formula & system & theory & remark & electron affinity (EA) based on the bulk conduction band edge, averaged over the top and bottom surfaces [eV] \\
\hline
slab model of the antipolar orthorhombic Pbca Hf$_{0.5}$Zr$_{0.5}$O$_{2}$ (100) surface (free-standing, 6 cation layers) & indexed on a 10.0 × 5.2 × 5.1 Å cell, Hf and Zr in alternate planes, with 3 H2O taken up on each face per 27 Å² cell & HSE06 on r²SCAN+rVV10 geometries & not checked against measurements; some molecules are loosely bound and turn easily; sensitive to the arrangement of H; the k-mesh can miss a band edge & 1.70 \\